Computed values

At the r2SCAN+rVV10 level, an isolated Sn atom adsorbed on diamond(111) capped by a full monolayer of H, one per top C atom (remark: this method missed its lab check on barriers; the search for paths was incomplete) shows an adatom migration barrier for hopping in the most favorable direction of 0.030 eV.
At the rev-vdW-DF2 level, a single Al adatom on monolayer MoS2 under 3% of biaxial tension (remark: the same calculation in r2SCAN+rVV10 missed its lab check on barriers) shows an adatom migration barrier for hopping in the most favorable direction of 0.247 eV.
According to r2SCAN+rVV10, an Os adatom on Ru(0001) (remark: this method missed its lab check on barriers) has an adatom migration barrier for hopping in the most favorable direction of 0.684 eV.
At the r2SCAN+rVV10 level, a single N adatom on bare β-Si3N4(0001) (remark: this method missed its lab check on barriers; the search for paths was incomplete; a lower site may have been missed; it may sink or react before it hops; the surface is metastable, as it has a lower form) shows an adatom migration barrier for hopping in the most favorable direction of 2.168 eV.
At the r2SCAN+rVV10 level, an isolated Nb atom on pristine Pnma-NiSi(010) (b < a, c) (remark: this method missed its lab check on barriers; the adatom is only metastable, as it can enter the surface; the thin slab distorts; the surface is metastable, as it has a lower form) shows an adatom migration barrier for hopping in the most favorable direction of 1.999 eV.
At the r2SCAN+rVV10 level, a single Ag adatom on Pt(111) under 1.5% of biaxial tension (remark: not checked against measurements; the slab's magnetism may be an artefact) shows an adatom migration barrier for hopping in the most favorable direction of 0.136 eV.
According to RPBE, a Ni adatom on Mo(100) (remark: the same calculation in r2SCAN+rVV10 missed its lab check on barriers) has an adatom migration barrier for hopping in the most favorable direction of 1.048 eV.
At the DFT-PBEsol level, an Au adatom on Cu(110) (remark: the same calculation in r2SCAN+rVV10 missed its lab check on barriers) shows an adatom migration barrier for hopping in the most favorable direction of 0.417 eV, a ΔE_hop, second easiest direction of 1.185 eV and an Ea (exchange mechanism, adatom with surface atom) of 0.373 eV.
According to r2SCAN+rVV10, one Pd adatom on the H-saturated 4H-SiC(0001) surface, a single H on each topmost Si atom (remark: this method missed its lab check on barriers) has an adatom migration barrier for hopping in the most favorable direction of 0.195 eV.
At the DFT-PBEsol level, a single Ag atom adsorbed on monolayer 1T-HfS2 (remark: the same calculation in r2SCAN+rVV10 missed its lab check on barriers) shows an adatom migration barrier for hopping in the most favorable direction of 0.200 eV.
According to DFT-PBEsol, a Mg adatom on Al(110) (remark: the same calculation in r2SCAN+rVV10 missed its lab check on barriers) has an adatom migration barrier for hopping in the most favorable direction of 0.298 eV, a ΔE_hop, second easiest direction of 0.717 eV and an Ea (exchange mechanism, adatom with surface atom) of 0.276 eV.
At the RPBE level, an isolated silver adatom on the (111) surface of nickel subjected to 1.5% tensile biaxial strain (remark: not checked against measurements) shows an adatom migration barrier for hopping in the most favorable direction of 0.047 eV.
At the RPBE level, a N adatom on Hf(0001) (remark: the same calculation in r2SCAN+rVV10 missed its lab check on barriers; the program warned about an electronic state; the slab's magnetism may be an artefact) shows an adatom migration barrier for hopping in the most favorable direction of 1.020 eV.
At the DFT-PBEsol level, a single Ti adatom on Rh(111) with both in-plane lattice constants reduced by 3% (remark: not checked against measurements) shows an adatom migration barrier for hopping in the most favorable direction of 0.263 eV.
According to RPBE, a Si adatom on W(211) (remark: the same calculation in r2SCAN+rVV10 missed its lab check on barriers) has an adatom migration barrier for hopping in the most favorable direction of 0.572 eV, a ΔE_hop, second easiest direction of 1.629 eV and an Ea (exchange mechanism, adatom with surface atom) of 2.205 eV.
At the r2SCAN+rVV10 in VASP level, an isolated Na adatom on H-terminated Si(100)-(2×1) (one H per dimer atom) (remark: this method missed its lab check on barriers; may depend on the cell and k-mesh) shows an adatom migration barrier for hopping in the most favorable direction of 0.071 eV.
According to DFT-PBEsol, a C adatom on Ta(100) (remark: the same calculation in r2SCAN+rVV10 missed its lab check on barriers) has an adatom migration barrier for hopping in the most favorable direction of 2.007 eV.
According to DFT-PBEsol, a single Ir adatom on monolayer 1T-SnS2 (remark: the same calculation in r2SCAN+rVV10 missed its lab check on barriers) has an adatom migration barrier for hopping in the most favorable direction of 2.267 eV.
At the rev-vdW-DF2 level, a Bi monomer on bare GaAs(110) (remark: the same calculation in r2SCAN+rVV10 missed its lab check on barriers) shows an adatom migration barrier for hopping in the most favorable direction of 0.325 eV and a ΔE_hop, second easiest direction of 1.219 eV.
According to rev-vdW-DF2, a single F adatom on bare rutile TiO2(110) (remark: the same calculation in r2SCAN+rVV10 missed its lab check on barriers; it may desorb before it hops; depends on the slab's thickness) has an adatom migration barrier for hopping in the most favorable direction of 1.258 eV and a ΔE_hop, second easiest direction of 3.056 eV.
At the HSE06//r2SCAN+rVV10 level, a single Ti atom adsorbed on monolayer 1T-ZrS2 (remark: the same calculation in r2SCAN+rVV10 missed its lab check on barriers; the program warned about an electronic state; may depend on the cell and k-mesh) shows an adatom migration barrier for hopping in the most favorable direction of 1.019 eV.
According to DFT-PBEsol, a single Mo adatom on monolayer 1T-PtSe2 (remark: the same calculation in r2SCAN+rVV10 missed its lab check on barriers; the adatom is metastable, as it's lower once it enters or rearranges the surface; it may sink or react before it hops; assumes that the spin changes freely along the path) has an adatom migration barrier for hopping in the most favorable direction of 1.089 eV.
According to DFT-PBEsol, an isolated Pt atom on bare Ge(100) with tilted surface dimers in p(2×2) order (remark: the same calculation in r2SCAN+rVV10 missed its lab check on barriers; the adatom is metastable, as it's lower once it enters or rearranges the surface; it may sink or react before it hops) has an adatom migration barrier for hopping in the most favorable direction of 0.314 eV and a ΔE_hop, second easiest direction of 0.658 eV.
At the HSE06//r2SCAN+rVV10 level, a P monomer on bare InAs(110) (remark: the same calculation in r2SCAN+rVV10 missed its lab check on barriers; the adatom is metastable, as it's lower once it enters or rearranges the surface; it may sink or react before it hops; probably depends on the cell's size) shows an adatom migration barrier for hopping in the most favorable direction of 1.191 eV.
At the rev-vdW-DF2 level, an individual Pd adatom on a bare (-111)-oriented monoclinic ZrO2 substrate (remark: the same calculation in r2SCAN+rVV10 missed its lab check on barriers) shows an adatom migration barrier for hopping in the most favorable direction of 0.517 eV and a ΔE_hop, second easiest direction of 0.557 eV.
At the HSE06//r2SCAN+rVV10 level, an isolated Mg adatom on clean wurtzite ZnO(10-10) (remark: the same calculation in r2SCAN+rVV10 missed its lab check on barriers; the adatom is metastable, as it's lower once it enters or rearranges the surface) shows an adatom migration barrier for hopping in the most favorable direction of 0.120 eV and a ΔE_hop, second easiest direction of 1.144 eV.
According to DFT-PBEsol, an O adatom on Ir(100) (remark: the same calculation in r2SCAN+rVV10 missed its lab check on barriers) has an adatom migration barrier for hopping in the most favorable direction of 0.316 eV.
At the DFT-PBEsol level, a Ta monomer on bare InP(110) (remark: the same calculation in r2SCAN+rVV10 missed its lab check on barriers; the adatom is only metastable, as it can enter the surface; the adatom is metastable, as it's lower once it enters or rearranges the surface; it may sink or react before it hops; it lies within the top layers, so is no ordinary adatom) shows an adatom migration barrier for hopping in the most favorable direction of 1.802 eV.
At the RPBE level, a single Ag adatom on bare CoSi2(111), ending in a Si-Co-Si trilayer (remark: the same calculation in r2SCAN+rVV10 missed its lab check on barriers) shows an adatom migration barrier for hopping in the most favorable direction of 0.339 eV.
According to DFT-PBEsol, an isolated Al atom on a WSe2 monolayer under 1.5% in-plane biaxial tensile strain (remark: the same calculation in r2SCAN+rVV10 missed its lab check on barriers) has an adatom migration barrier for hopping in the most favorable direction of 0.236 eV.
At the DFT-PBEsol level, an isolated nickel adatom on the (111) surface of silver subjected to 1.5% tensile biaxial strain (remark: not checked against measurements) shows an adatom migration barrier for hopping in the most favorable direction of 0.077 eV.
According to RPBE, an isolated germanium adatom on TiN(111) with NH groups filling all nitrogen sites of the next growth layer (remark: the same calculation in r2SCAN+rVV10 missed its lab check on barriers; an idealized termination) has an adatom migration barrier for hopping in the most favorable direction of 0.536 eV.